Simulation summary

Q: What does PBEsol give for Pb$_2$Co$_4$Y$_2$La in C2/m?
A: The magnetic moment per atom is 0.15 Bohr magnetons per atom.

Task: estimate the WC result for RbCrSe2 in R-3m.
Answer: magnetic moment per atom 0.75 Bohr magnetons per atom

Task: estimate the HSE06 result for MoNiF$_6$ in R$\bar{3}$ (+2.4% uniaxial strain along [0001]).
Answer: magnetic moment per atom 0.00 Bohr magnetons per atom

Task: estimate the HSE06 result for Fe$_5$Co in Amm2 (+1.6% uniaxial strain along [100]).
Answer: magnetic moment per atom 2.63 Bohr magnetons per atom

Task: estimate the MS1 result for Al$_2$CoSO$_8$ in Cmmm.
Answer: magnetic moment per atom 0.08 Bohr magnetons per atom

Task: estimate the PBE0-1/3 result for Mg6MnO8 in Fm-3m (+1% uniaxial strain along [001]).
Answer: magnetic moment per atom 0.20 Bohr magnetons per atom

Task: estimate the LDA result for Mg2CoCu3O6 in Pm (spins parallel).
Answer: magnetic moment per atom 0.03 Bohr magnetons per atom

Q: What does r²SCAN give for Ni$_2$Co$_3$Ti in Amm2 (on the lattice of FeCo3Ni2)?
A: The magnetic moment per atom is 0.86 Bohr magnetons per atom.